When near-interface trivalent germanium (two Ge back bonds, one O back bond), GeO$_2$ on Ge(001) (0.9 Å into the Ge from interface 1, total charge 0, reaction: Ge• + HF → Ge-F + H) is calculated with LC-ωPBE + transition-state theory with a kT/h prefactor (remark: one path at one site in one model; a route with other bond changes is lower; the path isn't fully converged; more than one step, with one saddle converged; not checked against measurements), the log10 of the zero-point-corrected forward rate per second (at 125 °C) is -5.4 and the log10 of the zero-point-corrected forward rate per second (at 400 °C) is 2.3.
When an unsaturated bond on a Si atom bonded to three other Si atoms, close to the interface of HfO$_2$ on Si(001) (0.6 Å into the Si from interface 1, the upper (001) face of Si against HfO2, total charge 0, reaction: Si-H → bare Si + H on a nearby anion) is calculated with RPBE + transition-state theory with a kT/h prefactor (remark: one path at one site in one model; the same calculation in HSE06 missed its lab check), the log10 of the zero-point-corrected forward rate per second (at 125 °C) is 3.7 and the log10 of the zero-point-corrected forward rate per second (at 400 °C) is 7.7.
When a Ge dangling bond (backed by two Si and one Ge) near the interface of SiO2 on relaxed Si0.25Ge0.75(001) (0.9 Å into the Si0.25Ge0.75 from interface 1, total charge 0, reaction: Ge• + HF → Ge-F + H) is calculated with r2SCAN + transition-state theory with a kT/h prefactor (remark: one path at one site in one model; the released atom ends up bonded, not free; an end point may not be fully relaxed; not checked against measurements), the log10 of the zero-point-corrected forward rate per second (at 125 °C) is 0.5 and the log10 of the zero-point-corrected forward rate per second (at 400 °C) is 5.8.
We ran RPBE + transition-state theory with a kT/h prefactor on a near-interface Ga dangling bond backed by three N, SiO$_2$ on the polar faces of GaN (0.7 Å into the GaN from interface 1, the Ga face, (0001), of GaN against SiO2, total charge 0, reaction: among the atoms of Ga-F + H2O, a step that breaks Ga-O, Ga-F and O-H and forms Ga-O, Ga-O and F-H) (remark: one path at one site in one model; a more direct path may be much lower; an end point may not be fully relaxed; may include a change elsewhere in the stack; not checked against measurements) and found that its log10 of the zero-point-corrected forward rate per second (at 125 °C) is -3.2 and its log10 of the zero-point-corrected forward rate per second (at 400 °C) is 3.6.
We ran HISS + transition-state theory with a kT/h prefactor on a Ge dangling bond (backed by two Ge and one O) near the interface of HfO2 on Ge(001) (0.4 Å into the Ge from interface 2, the lower (001) face of Ge against HfO2, total charge +1, reaction: Ge-H → bare Ge + H in a nearby bond) (remark: one path at one site in one model; a route with other bond changes is lower; more than one step, with one saddle converged; a carrier stays in the bands, so the reacting atoms have another charge; not checked against measurements) and found that its log10 of the zero-point-corrected forward rate per second (at 125 °C) is -11.6, its log10 of the zero-point-corrected forward rate per second (at 400 °C) is -1.3, its log10 of the zero-point-corrected reverse rate per second (at 125 °C) is 5.9 and its log10 of the zero-point-corrected reverse rate per second (at 400 °C) is 9.0.
We ran HSE06 + transition-state theory with a kT/h prefactor on intact Si–O bond near the amorphous HfO$_2$/amorphous SiO$_2$ interface (1.3 Å into the amorphous SiO2 from interface 1, total charge 0, reaction: among the atoms of Si-O + HCl, a step that breaks Cl-H and forms O-H and Si-Cl) (remark: one path at one site in one model; a more direct path may be much lower; more than one step, with one saddle converged; not checked against measurements) and found that its log10 of the zero-point-corrected forward rate per second (at 125 °C) is -20.5 and its log10 of the zero-point-corrected forward rate per second (at 400 °C) is -6.6.
We ran HISS + transition-state theory with a kT/h prefactor on a regular arsenic-arsenic bond near the interface of Al$_2$O$_3$ with the arsenic-terminated (001) face of GaAs (1.0 Å into the GaAs from interface 1, the upper As-terminated (001) face of GaAs against Al2O3, total charge +1, reaction: among the atoms of As-H-As, a step that breaks As-As and As-H and forms As-As and As-H) (remark: one path at one site in one model; a more direct path may be much lower; a lower spin state wasn't relaxed; not checked against measurements) and found that its log10 of the zero-point-corrected forward rate per second (at 125 °C) is -0.8, its log10 of the zero-point-corrected forward rate per second (at 400 °C) is 5.1, its log10 of the zero-point-corrected reverse rate per second (at 125 °C) is -4.7 and its log10 of the zero-point-corrected reverse rate per second (at 400 °C) is 2.7.
When an N vacancy near the interface of Al2SiO5 on GaN(0001) (4.1 Å into the GaN from interface 1, the Ga face, (0001), of GaN against Al2SiO5, total charge +2, reaction: H in the N vacancy → the vacancy + H on a nearby anion) is calculated with r2SCAN + transition-state theory with a kT/h prefactor (remark: one path at one site in one model; not checked against measurements), the log10 of the zero-point-corrected forward rate per second (at 125 °C) is -14.8, the log10 of the zero-point-corrected forward rate per second (at 400 °C) is -3.2, the log10 of the zero-point-corrected reverse rate per second (at 125 °C) is -2.8 and the log10 of the zero-point-corrected reverse rate per second (at 400 °C) is 3.8.
We ran r2SCAN+rVV10 + transition-state theory with a kT/h prefactor on an intact Si–O bond near the interface between HfSiO$_4$ and Si(001) (0.1 Å into the Si from interface 1, the upper (001) face of Si against HfSiO4, total charge 0, reaction: Si-O + H2 → Si-H + H-O) (remark: one path at one site in one model; not checked against measurements) and found that its log10 of the zero-point-corrected forward rate per second (at 125 °C) is -15.1, its log10 of the zero-point-corrected forward rate per second (at 400 °C) is -3.4, its log10 of the zero-point-corrected reverse rate per second (at 125 °C) is 1.2 and its log10 of the zero-point-corrected reverse rate per second (at 400 °C) is 6.2.
When an N dangling bond bonded to two Al and one Ga, close to the interface of SiO$_2$ on polar Al$_{0.25}$Ga$_{0.75}$N faces (0.8 Å into the Al0.25Ga0.75N from interface 2, the N face, (000-1), of Al0.25Ga0.75N against SiO2, total charge 0, reaction: N-H → bare N + H on a nearby anion) is calculated with HSE06 + transition-state theory with a kT/h prefactor (remark: one path at one site in one model; not checked against measurements), the log10 of the zero-point-corrected forward rate per second (at 125 °C) is -0.5 and the log10 of the zero-point-corrected forward rate per second (at 400 °C) is 5.2.
We ran HISS + transition-state theory with a kT/h prefactor on O vacancy close to the Si(001)/SiO$_2$ interface (0.0 Å into the Si from interface 1, total charge 0, reaction: Si-Si + NH3 → Si-NH2 + H-Si) (remark: one path at one site in one model; the bonds that change differ from those named; may include a change elsewhere in the stack; more than one step, with one saddle converged; not checked against measurements) and found that its log10 of the zero-point-corrected forward rate per second (at 125 °C) is -10.8, its log10 of the zero-point-corrected forward rate per second (at 400 °C) is -0.9, its log10 of the zero-point-corrected reverse rate per second (at 125 °C) is -5.9 and its log10 of the zero-point-corrected reverse rate per second (at 400 °C) is 2.0.
When a pristine Al-O bond near the interface of non-crystalline Al$_2$O$_3$ on SnO(001) (0.4 Å into the amorphous Al2O3 from interface 1, total charge 0, reaction: Al-O + H2 → Al-H + H-O) is calculated with HSE06+D3(BJ) + transition-state theory with a kT/h prefactor (remark: one path at one site in one model; an end point may not be fully relaxed; may include a change elsewhere in the stack; not checked against measurements), the log10 of the zero-point-corrected forward rate per second (at 125 °C) is 9.1 and the log10 of the zero-point-corrected forward rate per second (at 400 °C) is 10.9.
When an O vacancy near the interface of amorphous Al2O3 on ZnO(11-20) (3.8 Å into the ZnO from interface 1, total charge +2, reaction: H in the O vacancy + H on a nearby anion → the vacancy + H2) is calculated with HISS + transition-state theory with a kT/h prefactor (remark: one path at one site in one model; not checked against measurements), the log10 of the zero-point-corrected forward rate per second (at 125 °C) is -13.5, the log10 of the zero-point-corrected forward rate per second (at 400 °C) is -2.5, the log10 of the zero-point-corrected reverse rate per second (at 125 °C) is 5.4 and the log10 of the zero-point-corrected reverse rate per second (at 400 °C) is 8.7.
When a near-interface O vacancy in HfO$_2$/SiO$_2$/strained Si$_{0.75}$Ge$_{0.25}$(001) (in-plane lattice constant of Si) (2.6 Å into the amorphous SiO2 from interface 1, the upper (001) face of Si0.75Ge0.25 against SiO2, total charge 0, reaction: among the atoms of Si-Si + H2O, a step that breaks Si-H and O-H and forms Si-H and O-H) is calculated with RPBE + transition-state theory with a kT/h prefactor (remark: one path at one site in one model; a more direct path may be much lower; not checked against measurements), the log10 of the zero-point-corrected forward rate per second (at 125 °C) is -24.0, the log10 of the zero-point-corrected forward rate per second (at 400 °C) is -8.7, the log10 of the zero-point-corrected reverse rate per second (at 125 °C) is -24.4 and the log10 of the zero-point-corrected reverse rate per second (at 400 °C) is -8.9.
When an O vacancy near the interface of amorphous SiO2 on β-Ga2O3(-201) (2.9 Å into the β-Ga2O3 from interface 1, total charge +2, reaction: H in the O vacancy + H on a nearby anion → the vacancy + H2) is calculated with HSE06 + transition-state theory with a kT/h prefactor (remark: one path at one site in one model; not checked against measurements), the log10 of the zero-point-corrected forward rate per second (at 125 °C) is 6.6, the log10 of the zero-point-corrected forward rate per second (at 400 °C) is 9.4, the log10 of the zero-point-corrected reverse rate per second (at 125 °C) is 8.7 and the log10 of the zero-point-corrected reverse rate per second (at 400 °C) is 10.7.
We ran r2SCAN + transition-state theory with a kT/h prefactor on near-interface C adatom dangling bond over second-layer C, 3 × Si back bonds, SiO$_2$ on polar 4H-SiC (0.5 Å into the amorphous SiO2 from interface 1, the Si face, (0001), of 4H-SiC against SiO2, total charge +1, reaction: among the atoms of C-H + H on an anion, a step that breaks C-H and C-H and forms C-C, Si-C and H-H) (remark: one path at one site in one model; a more direct path may be much lower; more than one step, with one saddle converged; the same calculation in HSE06 missed its lab check) and found that its log10 of the zero-point-corrected forward rate per second (at 125 °C) is -21.8, its log10 of the zero-point-corrected forward rate per second (at 400 °C) is -7.4, its log10 of the zero-point-corrected reverse rate per second (at 125 °C) is 0.8 and its log10 of the zero-point-corrected reverse rate per second (at 400 °C) is 6.0.